Calculated properties

- Rb3Ce2PuTe6 (C2/m): r²SCAN+rVV10 nearest neighbours (Pu–Te) 3.17 Å, nearest neighbours (Ce–Te) 3.21 Å, nearest neighbours (Rb–Te) 3.63 Å
- Cs2CuNbTe4 (Fddd): r²SCAN+rVV10 mean Bader basin volume (Cs) 40.2 Å³, mean Bader basin volume (Cu) 16.5 Å³, mean Bader basin volume (Nb) 17.8 Å³, mean Bader basin volume (Te) 48.7 Å³
- C14H16N2OPd (P-1): r²SCAN+rVV10 electrons per atom (filled shells, N 2p) 3.4, band centre from the valence band top (filled shells, N 2p) -5.12 eV, electrons per atom (filled shells, H 1s) 0.7, band centre from the valence band top (filled shells, H 1s) -5.73 eV, electrons per atom (filled shells, Pd 4d) 8.8, band centre from the valence band top (filled shells, Pd 4d) -1.15 eV
- CePu2I6 (C2/m): r²SCAN+rVV10 states at Fermi level with spin-orbit coupling 0.96 per eV per atom